Q: What does GFN1-xTB (tight binding) give for PbSiGe6 (space group I-4) (+3% biaxial strain in the (001) plane, other dimensions held) (remark: without LO-TO splitting)?
A: The highest phonon wavenumber at q = 0 (without LO–TO splitting) is 236 cm^-1.

Q: What does optB88-vdW give for fluorite-type PtSn2 (space group Fm-3m) (remark: without LO-TO splitting)?
A: The highest phonon wavenumber at q = 0 (without LO–TO splitting) is 128 cm^-1.

Q: What does rev-vdW-DF2 give for tetragonal TiCuNi$_2$ (space group I4/mmm)?
A: The DOS within ~0.2 eV of E$_F$ is 0.470 states/eV per atom and the Fermi velocity averaged over the Fermi surface is 3.767 10⁵ m/s.

Task: estimate the hybrid DFT (HSE06) result for La2YFe3Si6 (space group C2/m).
Answer: DOS within ~0.4 eV of E$_F$ 0.546 states/eV per atom

Task: estimate the BEEF-vdW result for trigonal GeInSbSe (space group P3m1) (fixed GeGaSbSe cell) (remark: without LO-TO splitting).
Answer: highest phonon wavenumber at q = 0 (without LO–TO splitting) 253 cm^-1

Task: estimate the rVV10 result for triclinic Nb$_2$O$_2$IBr$_3$ (space group P1).
Answer: Hill-averaged shear modulus G$_H$ 21.82 GPa, aggregate Young's modulus Y (VRH) 53.96 GPa, highest Γ-point phonon frequency of the simulation cell 436.8 cm^-1, mixing energy relative to NbOBr$_2$ and NbOI$_2$ in the C2 structure 1.444 meV/atom and ν (Hill average) 0.237

Task: estimate the PET-OMAD-S+D3(BJ) (machine-learned potential) result for HgHBr (space group P1) (on the lattice of HgHI).
Answer: lowest ω$_{opt}$(Γ) (< 0 if imaginary) 10.01 cm^-1

Task: estimate the DFT (PBEsol) result for cubic PbRhHfLi (space group F$\bar{4}$3m).
Answer: total (electronic + ionic) dielectric constant 30.1

Task: estimate the hybrid DFT (HSE06) result for hexagonal GaPtCa (space group P6$_3$/mmc).
Answer: DOS within ~0.2 eV of E$_F$ 0.490 states/eV per atom

Q: What does DFT (r2SCAN) give for La2MgZnN (space group P4/mmm) (at 4.5 GPa)?
A: The DOS within ~0.2 eV of E$_F$ is 0.647 states/eV per atom.

Q: What does DFT (PBEsol) give for monoclinic LSO (space group C2/c)?
A: The calculated energy gap is 4.63 eV.
When Lu2SiO5 (monoclinic C2/c) is measured, the optical gap is 6.26 eV (single crystal, 298 K, Ce-doped, unoriented plate, linear extrapolation of absorption edge, optical transmission).

Q: What does PET-OMat-S (machine-learned potential) give for rhombohedral ZnHg$_2$Mg$_2$Se$_5$ (space group R3m)?
A: The mean atomic volume is 27.8 Å³ per atom.

Q: What does DFT (r2SCAN) give for Ta3AsP2 (space group Fdd2)?
A: The D$_{calc}$ is 11.57 g cm⁻³, the mean nearest-neighbour distance is 2.540 angstrom, the a-axis lattice constant is 4.758 angstrom, the unit-cell parameter b is 14.27 angstrom, the c is 11.50 angstrom and the avg. distance from Ta to its 6 NNs is 2.560 angstrom.

Q: What does DFT (LDA) give for wurtzite magnesium oxide (space group P6$_3$mc)?
A: The one-third of the trace of the high-frequency dielectric tensor is 3.037, the long-wavelength index of refraction (isotropic average) is 1.743 and the optical birefringence (extraordinary minus ordinary) is 0.029.
As measured, MgO (Fm-3m) has a refractive index of 1.74 (at 589 nm). As measured, MgO (NaCl type, Fm-3m) has an electronic permittivity of 3.

Q: What does MACE-MPA-0 (machine-learned potential) give for SiGeO4 (space group P1) (-0.5% biaxial strain in the (100) plane)?
A: The strain-induced change in total energy is 0.188 meV/atom and the average in-plane stress (tensile positive) is -0.427 GPa.

Task: estimate the rVV10 result for monoclinic NaSbOCl$_4$ (space group C2/m).
Answer: calculated energy gap 0.99 eV